formula  space group  functional  400–700 nm absorption cross section per volume of a sphere in water in the small-particle limit [μm²/μm³]  700–1350 nm absorption cross section per volume of a sphere in water in the small-particle limit [μm²/μm³]
perovskite calcium ferrate(IV)  Pnma, No. 62  r²SCAN+U  16  12